(010)-oriented HfNZr2 surface (Immm), 8.8 Å film
functional: HSE
remark: doubtful: it includes the strain energy of another functional's geometry
surface formation energy: 1.80 J/m²

(11-20)-oriented MgO3Sn surface (R3c), 10.5 Å film
functional: HSE
surface formation energy: 1.66 J/m²

Ga3Al2P5 (Imm2), (010) surface, 9.6 Å film
functional: HSE
surface formation energy: 0.83 J/m²

(11-20)-oriented AsAuCa surface (P-6m2), 19.5 Å film
functional: BEEF-vdW
remark: doubtful: it includes the strain energy of another functional's geometry
surface formation energy: 0.68 J/m²

RhAl6Ge2 (P-62m), (10-10) surface, 17.5 Å film
functional: GGA-PBEsol
surface formation energy: 0.92 J/m²

Bi4SeTe5 (C2/m), (010) surface, 8.7 Å film
functional: GGA-PBEsol
surface formation energy: 0.33 J/m²

SnO (P212121), (010) surface, 8.2 Å film
functional: MACE-MPA-0 (machine-learned potential)
surface formation energy: 0.47 J/m²

Rb2AgAuH6 (I4/mmm), (100) surface, 8.7 Å film
functional: DFT-LDA
remark: doubtful: it includes the strain energy of another functional's geometry
surface formation energy: 0.35 J/m²

(11-20)-oriented AlLaO6W surface (P312), 7.6 Å film
functional: r²SCAN
surface formation energy: 1.35 J/m²

(001)-oriented BaHfS3 surface (Pnma), 3.5 Å film
functional: SG4
remark: doubtful: it includes the strain energy of another functional's geometry
surface formation energy: 0.93 J/m²

(11-20)-oriented N2Zr3 surface (R3m), 8.0 Å film
functional: HISS
remark: doubtful: it includes the strain energy of another functional's geometry
surface formation energy: 2.28 J/m²

(10-10)-oriented Al3Ge2Sc3Zn surface (P-62m), 17.6 Å film
functional: MACE-MPA-0 (machine-learned potential)
surface formation energy: 1.17 J/m²

(100)-oriented CrNa2O4 surface (I-42m), 13.8 Å film
functional: optPBE-vdW
remark: doubtful: it includes the strain energy of another functional's geometry
surface formation energy: 0.40 J/m²

(100)-oriented As3B5Sb2 surface (C2), 3.9 Å film
functional: TM
remark: doubtful: it includes the strain energy of another functional's geometry
surface formation energy: 1.62 J/m²

(010)-oriented CaK2S4Sn2 surface (C2/m), 4.0 Å film
functional: GGA-PBEsol
surface formation energy: 0.30 J/m²

(010)-oriented Ag6Ga5Zn surface (C2/m), 4.4 Å film
functional: GGA-PBEsol
surface formation energy: 0.99 J/m²

(100)-oriented Ag2S3Si surface (Cmc21), 17.1 Å film
functional: GGA-PBEsol
surface formation energy: 0.15 J/m²

(100)-oriented Zn3Zr2 surface (Fdd2), 6.9 Å film
functional: HSE12s
remark: doubtful: it includes the strain energy of another functional's geometry
surface formation energy: 1.69 J/m²

(100)-oriented AsGeNiZr surface (P4/nmm), 3.7 Å film
functional: r²SCAN
surface formation energy: 1.37 J/m²

RuFeP4 (P2/m), (110) surface, 9.7 Å film
functional: N12
remark: doubtful: it includes the strain energy of another functional's geometry
surface formation energy: 1.63 J/m²

(11-20)-oriented InSSc2 surface (R-3m), 3.5 Å film
functional: HSE
remark: doubtful: it includes the strain energy of another functional's geometry
surface formation energy: 1.19 J/m²

(0001)-oriented CrRh2 surface (P63/mmc), 12.7 Å film
functional: r2SCAN+rVV10
surface formation energy: 1.88 J/m²

(010)-oriented AsCsH2 surface (Cm), 14.8 Å film
functional: DFT-LDA
remark: doubtful: it includes the strain energy of another functional's geometry
surface formation energy: 0.17 J/m²

(11-20)-oriented BiCuSr surface (P63/mmc), 6.9 Å film
functional: r²SCAN
surface formation energy: 0.78 J/m²

Nb8Pd (Fmmm), (001) surface, 6.9 Å film
functional: HSE
remark: doubtful: it includes the strain energy of another functional's geometry
surface formation energy: 2.73 J/m²

(110)-oriented InZnZr2 surface (Pmmm), 5.0 Å film
functional: vdW-DF2
remark: doubtful: it includes the strain energy of another functional's geometry
surface formation energy: 1.01 J/m²

(11-20)-oriented CsLuTe2 surface (R-3m), 6.6 Å film
functional: HSE
surface formation energy: 0.42 J/m²

(100)-oriented MgSSe2Zn2 surface (I-4m2), 7.9 Å film
functional: r2SCAN+SOC
remark: doubtful: it includes the strain energy of another functional's geometry
surface formation energy: 0.47 J/m²

SrCoNiP2 (I-4m2), (100) surface, 7.6 Å film
functional: HSEsol
remark: doubtful: it includes the strain energy of another functional's geometry
surface formation energy: 1.26 J/m²

(010)-oriented Br2Cl4Cs2Hf surface (C2/m), 14.7 Å film
functional: HSE
surface formation energy: 0.13 J/m²

(001)-oriented Mo3NPd2 surface (P4132), 6.8 Å film
functional: r²SCAN
surface formation energy: 2.72 J/m²

(100)-oriented B3N2P surface (I-4m2), 6.9 Å film
functional: PET-OMAD-S (machine-learned potential)
surface formation energy: 1.38 J/m²